First-principles data

Q: What does HSE give for Pt on Zr's site in monoclinic ZrO2 (space group P21/c) (charge +1, spin 1/2, about C1 symmetry, nucleus: O with 3 Zr at 2.03 to 2.18 Å, 3.01 Å from the atom with the most spin)?
A: The ¹⁷O Fermi contact term is -2.38 MHz, the axial component of the ¹⁷O hyperfine tensor, (A∥ − A_iso)/2 is -2.81 MHz, the electric quadrupole interaction constant eQV_zz/h of O-17 is -0.91 MHz, the asymmetry of the EFG tensor is 0.64, the Voronoi spin population of the atom is 0.015 electrons and the site-projected net spin of p character (PAW sphere) is 0.014 electrons.

Task: estimate the r2SCAN-D4//ωB97X-D3(BJ) result for the reactant complex of the gas-phase abstraction Cu(Me-amd) + OH → Cu(CH3NC(CH3)NCH2) + H2O (doublet; Me-amd: N,N'-dimethylacetamidinate) (remark: not checked against measurements).
Answer: ΔH(298 K) relative to separated reactants -321.6 kJ/mol

Task: estimate the GGA-PBEsol result for Zr segregant at the coincidence interface between Rh(111) and β-Si3N4(0001) (one solute atom per 1.56 nm², matched at 25:3 surface cells, rotated by 30°, Si3N4 strained by 2% and 2%) (remark: the same calculation in r2SCAN missed its lab check; an idealized interface, with no sites tried inside the Si3N4; the fracture surfaces are metastable; includes a transfer of charge that parted faces wouldn't have).
Answer: change in Griffith work of interfacial separation per solute atom (Rice-Wang, negative if embrittling), solute on the Si3N4 fracture surface 1.03 eV

Q: What does RPBE//rev-vdW-DF2 give for atomic H adsorbed on Si-terminated Mo3Si(110) precovered with 3.7 PF3 per nm² (1.35 nm² cell) (remark: the same calculation in rev-vdW-DF2 missed its lab check on clean surfaces)?
A: The E_f [reference species: H2(g)] is 0.01 eV and the coverage-induced change in adsorption energy from the clean surface (positive if weaker) is -0.06 eV.